Calculations on an iron substitutional on indium (Fe_In) in wolframite indium orthoniobate (substituted fraction x = 1/4) with HSE06 yield a calculated widest DOS gap near the Fermi level EF of 3.868 eV, a calculated energy of the lowest unoccupied state relative to the highest occupied state of 3.868 eV, a total spin magnetic moment of the cell of 5 Bohr magnetons and a highest spin magnetic moment among all atomic sites of 4.180 Bohr magnetons.

With r2SCAN, we obtain for a zirconium substitutional on scandium (Zr_Sc) in Ga2IrSc (No. 11) (substituted fraction x = 1/8) a density of states within about 0.4 eV of the Fermi energy of 0.518 states/eV per atom.